1. dissociation of adsorbed cyclo[CH(SiH3)CHCHCHCH] into cyclo[CH(SiH2)CHCHCHCH]* and H* on Si/Ti-terminated Ti5Si3(0001): RPBE//rev-vdW-DF2 (remark: not checked against measurements; the program warned about an electronic state) energy of reaction with all species adsorbed separately -0.93 eV
2. elementary step CHCHCC* → C2H2* + C2* over Si/Ti-terminated C54-TiSi2(131) with lattice axes ordered a < b < c: rev-vdW-DF2 (remark: not checked against measurements) energy of reaction with all species adsorbed separately 0.08 eV
3. pristine Co(0001) surface, reaction F* + SiMe3* → SiMe3F (ligand's removal by a reducing agent's fragment; following SiMe3F → SiMe3* + F*; the grafted Si is bonded to three Co of the surface), slab model with a 0.84 nm² lateral cell: RPBE//r2SCAN+rVV10 (remark: not checked against measurements) reaction energy ΔEr to the isolated products -1.28 eV
4. Ni(CH3N(CH2)CH2CH2N(CH3)CH3)* → Ni* + CH3N(CH2)CH2CH2N(CH3)CH3* on the Al-terminated Ni2Al3(10-11) surface: RPBE//rev-vdW-DF2 (remark: this method puts whole depositions too far uphill) energy of reaction with all species adsorbed separately 0.09 eV
5. SiCl3N(CH3)2(ads) → N(CH3)2(ads) + SiCl3(ads) on mixed-terminated (Co/Si) CoSi2(110): rev-vdW-DF2 (remark: not checked against measurements) energy of reaction with all species adsorbed separately -1.00 eV
6. reaction Rh(cyclo[CH2CHCHCHCHCH])(EtCp)* → Rh(EtCp)* + cyclo[CH2CHCHCHCHCH]* on Rh(100): r2SCAN+rVV10//rev-vdW-DF2 (remark: this method puts whole depositions too far uphill; an adsorbate's ring lies on the surface, and has nearly left its metal) energy of reaction with all species adsorbed separately 0.30 eV
7. the reaction H2* + Br* → HBr* + H* on Si-terminated Mo5Si3(110): optB88-vdW//rev-vdW-DF2 (remark: not checked against measurements) energy of reaction with all species adsorbed separately 1.05 eV
8. a-Hf2Si2O5N2, reaction Si-N + H2 → Si-H + H-N of one molecule with one Si-N bond, site-averaged over 3 representative bonds: r2SCAN+rVV10 (remark: this method missed its lab check on reaction energies; a learned potential made the glass; the search is unsure in glasses with a metal; many such bonds gave no path; at some sites the attacked bond doesn't fully break) overall reaction energy from the free gas molecule and guest-free glass to the product (negative if downhill) 1.33 eV
9. cyclo[CH(SiI2)CHCHCHCH]* + * → cyclo[CH(SiI)CHCHCHCH]* + I* on Si-terminated ZrSi2(021), Miller indices referred to axes with c < a < b: optB88-vdW//rev-vdW-DF2 (remark: not checked against measurements) energy of reaction with all species adsorbed separately -0.94 eV
10. the reaction Ni(tmeda)Cl2* + Al(CH3)3* → Ni(tmeda)Cl* + Al(CH3)3Cl* on Ni(111), tmeda: tetramethylethylenediamine: r2SCAN+rVV10//rev-vdW-DF2 (remark: this method puts whole depositions too far uphill; a bond is so stretched that an adsorbate may be little more than its pieces) energy of reaction with all species adsorbed separately -1.02 eV
11. the reaction Hf(NH)Br3* → Hf(NH)Br2* + Br* on Hf/N-terminated HfN(100): optB88-vdW//rev-vdW-DF2 (remark: this method puts whole depositions too far uphill) energy of reaction with all species adsorbed separately 0.61 eV
12. elementary step Al(N(CH3)2)2* + NiCl2* → Al(N(CH3)2)2Cl* + NiCl* over NiAl(100) with Al termination: r2SCAN+rVV10//rev-vdW-DF2 (remark: this method puts whole depositions too far uphill) energy of reaction with all species adsorbed separately -0.23 eV